Calculated properties

r²SCAN gives ordered Zr₀.₅Ti₀.₅Si (Pmn2₁, No. 31) an enthalpy of formation of -0.9 eV atom⁻¹.
LDA predicts that La1 Ni2 P2 (I4/mmm, No. 139) (remark: doubtful: it includes the strain energy of another functional's geometry) has an enthalpy of formation of -1.1 eV atom⁻¹.
PET-OMat-S (machine-learned potential) gives Pt1 S8 Sn1 Zr2 (C2/c, No. 15) an enthalpy of formation of -0.9 eV atom⁻¹.
PBE gives Li2PtGa (F-43m) an enthalpy of formation of -0.7 eV atom⁻¹.
PBEsol predicts that Pb3 S2 Se1 (I4/mmm, No. 139) has an enthalpy of formation of -0.5 eV atom⁻¹.
PBEsol predicts that C1 Nb1 Si1 Ta1 (Pmm2, No. 25) has an enthalpy of formation of -0.2 eV atom⁻¹.
LDA gives Cr1 Mo5 N8 Zr2 (P2/m, No. 10) (remark: doubtful: it includes the strain energy of another functional's geometry) an enthalpy of formation of -1.1 eV atom⁻¹.
PET-OMat-S (machine-learned potential) gives Ba1 Cu1 Ga1 H6 (F4̄3m, No. 216) an enthalpy of formation of -0.1 eV atom⁻¹.
PBEsol+D3 predicts that PbSn5C6 (P3m1) (remark: doubtful: it includes the strain energy of another functional's geometry) has an enthalpy of formation of 0.9 eV atom⁻¹.
r²SCAN gives Al1 As2 Ga2 P1 (Imm2, No. 44) an enthalpy of formation of -0.5 eV atom⁻¹.
PBE predicts that Al2 Ta1 Ti1 (P2/m, No. 10) has an enthalpy of formation of -0.1 eV atom⁻¹.
PBE predicts that Al2 La1 Lu1 O6 (I4̄2m, No. 121) (remark: doubtful: it includes the strain energy of another functional's geometry) has an enthalpy of formation of -3.2 eV atom⁻¹.
r²SCAN predicts that a nanosheet of Bi1 Sb1 Se3 has an enthalpy of formation of -0.3 eV atom⁻¹.
PBEsol predicts that Be1 Ge1 Sb2 (R3m, No. 160) has an enthalpy of formation of 0.2 eV atom⁻¹.
PBEsol gives Al1 In4 N6 Sc1 (Cm, No. 8) (remark: doubtful: it includes the strain energy of another functional's geometry) an enthalpy of formation of -0.5 eV atom⁻¹.
r²SCAN gives As3 Ga2 In5 P4 (R3m, No. 160) (remark: doubtful: it includes the strain energy of another functional's geometry) an enthalpy of formation of -0.4 eV atom⁻¹.
PET-OMat-S (machine-learned potential) gives ordered Ta₀.₅Nb₀.₅P (P6̄m2, No. 187) an enthalpy of formation of -1.0 eV atom⁻¹.
PBEsol gives ordered Cu₂Cd₀.₅Mg₀.₅SnS₄ (P4̄2m, No. 111) an enthalpy of formation of -0.5 eV atom⁻¹.
PBE gives ordered Cd₀.₇₅Hg₀.₂₅S₀.₇₅Se₀.₂₅ (P3m1, No. 156) an enthalpy of formation of -0.5 eV atom⁻¹.
PBE predicts that Cd1 Mg2 S6 Zn3 (P3m1, No. 156) (remark: doubtful: it includes the strain energy of another functional's geometry) has an enthalpy of formation of -1.0 eV atom⁻¹.
r2SCAN+rVV10 predicts that PtPd3GeSi3 (Pm) has an enthalpy of formation of -0.5 eV atom⁻¹.
SCAN predicts that B2 RuSi has an enthalpy of formation of -0.7 eV atom⁻¹. As measured, RuSi (phase not stated) has a formation enthalpy of -84.5 kJ/mol (298 K).
MACE-MPA-0 (machine-learned potential) gives Ni1 Te3 Zn2 (Imm2, No. 44) an enthalpy of formation of -0.3 eV atom⁻¹.
PBE predicts that ordered Hf₀.₂₅Zr₀.₅Ti₀.₂₅O₂ (P4̄2m, No. 111) has an enthalpy of formation of -3.3 eV atom⁻¹.